We ran r2SCAN on As-site Sn (Sn<sub>As</sub>) in Rb<sub>5</sub>AgAs<sub>2</sub> [No. 166] (1 out of 8) and found that its net spin moment of the cell is 1 μB and its largest spin moment on one atom is 0.209 μB.
When Ag substituting for Sn in ilmenite CdSnO3 [R-3] (12.5% Ag) is calculated with optB86b-vdW, the net spin moment of the cell is 0.999 μB and the largest spin moment on one atom is 0.315 μB.
We ran r²SCAN+SOC on Ba-site Ti (Ti<sub>Ba</sub>) (9-fold site) in orthorhombic barium disilicide (1 out of 8) and found that its net spin moment of the cell is 1.997 μB, its largest spin moment on one atom is 1.524 μB and its largest orbital moment on one atom, in size is 0.029 μB.
We ran HSE06 on a neutral Pd vacancy (site 3 of 5) in VCrPd14 [P4/mmm] (32-atom cell) (remark: doubtful) and found that its net spin moment of the cell is 7.008 μB.
When Si-site Ga (Ga<sub>Si</sub>) (site 1 of 2) in keatite (silica) (1 out of 12) is calculated with MVS, the net spin moment of the cell is 1.006 μB and the largest spin moment on one atom is 0.144 μB.
We ran PBEsol on a neutral Mg antisite on the Ga site (Mg<sub>Ga</sub>) in Mg<sub>2</sub>Ga<sub>3</sub>AlO<sub>8</sub> [No. 160] (28-atom host supercell) and found that its net spin moment of the cell is 1 μB and its largest spin moment on one atom is 0.202 μB.
We ran r²SCAN+D3(BJ)-ATM on a neutral K-site vacancy (V<sub>K</sub>) in Cs<sub>3</sub>KCl<sub>4</sub> [No. 65] (32-atom host supercell) and found that its net spin moment of the cell is 1 μB and its largest spin moment on one atom is 0.106 μB.
We ran r2SCAN on As substituting for Cu (site 2 of 2) in BaCu3O4 [Cmmm] (1 in 12) (remark: doubtful: the moment doesn't fit the electron count, so bands are partly filled on this k-mesh) and found that its net spin moment of the cell is 3.745 μB and its largest spin moment on one atom is 0.586 μB.
We ran PBEsol on Ag-site Pb (Pb<sub>Ag</sub>) in NaAgV<sub>2</sub>O<sub>4</sub>F<sub>4</sub> [No. 13] (1 out of 4) and found that its net spin moment of the cell is 1 μB and its largest spin moment on one atom is 0.254 μB.
When Cl-site S (S<sub>Cl</sub>) (site 1 of 4) in β-copper(I) tetrachloroaluminate (1 out of 16) is calculated with PBEsol, the net spin moment of the cell is 1.002 μB and the largest spin moment on one atom is 0.273 μB.
We ran r2SCAN on a neutral Hg antisite on the Ti site (Hg<sub>Ti</sub>) in TiHg<sub>2</sub>Cd [No. 123] (32-atom host supercell) (remark: doubtful) and found that its net spin moment of the cell is 10.73 μB.
We ran r²SCAN+D3(BJ)-ATM on Sr-site In (In<sub>Sr</sub>) (site 2 of 2) in α-strontium metasilicate [No. 15] (1 out of 6) and found that its net spin moment of the cell is 1 μB and its largest spin moment on one atom is 0.229 μB.
When Ga-site Zn (Zn<sub>Ga</sub>) in hexagonal YGaO<sub>3</sub> [No. 185] (1 out of 6) is calculated with r2SCAN, the net spin moment of the cell is 1 μB and the largest spin moment on one atom is 0.170 μB.
When Mg-site Pd (Pd<sub>Mg</sub>) in rock-salt magnesium oxide (1 out of 27) is calculated with optB86b-vdW+U, the net spin moment of the cell is 1.999 μB and the largest spin moment on one atom is 1.220 μB.
When a neutral H interstitial in GaBP2 [P-4m2] (32-atom cell) is calculated with PBEsol, the net spin moment of the cell is 1 μB and the largest spin moment on one atom is 0.221 μB.
We ran PBEsol+D3(BJ) on O-site P (P<sub>O</sub>) (next to 1 Te) in gamma-tellurium dioxide (1 out of 16) and found that its net spin moment of the cell is 1 μB and its largest spin moment on one atom is 0.354 μB.
When V substituting for Ti in a sheet of TiBr2 (12.5% V) is calculated with PBEsol, the net spin moment of the cell is 0.973 μB and the largest spin moment on one atom is 0.422 μB.
We ran PBEsol on Nb-site Ti (Ti<sub>Nb</sub>) in Ba<sub>2</sub>LaNbO<sub>6</sub> [No. 148] (1 out of 4) and found that its net spin moment of the cell is 0.999 μB and its largest spin moment on one atom is 0.114 μB.
When a neutral Mn antisite on the Zn site (Mn<sub>Zn</sub>) (6-fold site) in MnZn<sub>2</sub>WO<sub>6</sub> [No. 146] (40-atom host supercell) is calculated with r²SCAN+rVV10 (remark: not the ground state), the net spin moment of the cell is 25 μB and the largest spin moment on one atom is 4.292 μB.
When Sn-site Sb (Sb<sub>Sn</sub>) in ZrSnS<sub>2</sub>Se<sub>2</sub> [No. 164] (1 out of 4) is calculated with mTASK (remark: doubtful: the moment doesn't fit the electron count, so bands are partly filled on this k-mesh), the net spin moment of the cell is 0.556 μB and the largest spin moment on one atom is 0.101 μB.
We ran PBEsol on a neutral N-site vacancy (V<sub>N</sub>) in Cs<sub>2</sub>LiCoC<sub>6</sub>N<sub>6</sub> [No. 225] (32-atom host supercell) and found that its net spin moment of the cell is 1 μB and its largest spin moment on one atom is 0.482 μB.
When a neutral Cs-site vacancy (V<sub>Cs</sub>) (next to 6 H) in Cs<sub>3</sub>H<sub>2</sub>Br [No. 164] (24-atom host supercell) is calculated with MS0, the net spin moment of the cell is 1 μB and the largest spin moment on one atom is 0.058 μB.
We ran PBEsol on a neutral Zn-site vacancy (V<sub>Zn</sub>) (site 3 of 3) in Mg<sub>2</sub>CdZn<sub>3</sub>O<sub>6</sub> [No. 6] (24-atom host supercell) and found that its net spin moment of the cell is 1.958 μB and its largest spin moment on one atom is 0.340 μB.
When neutral interstitial Li (Li<sub>i</sub>) in Sr<sub>2</sub>YAsO<sub>6</sub> [No. 148] (30-atom host supercell) is calculated with r2SCAN, the net spin moment of the cell is 1 μB and the largest spin moment on one atom is 0.238 μB.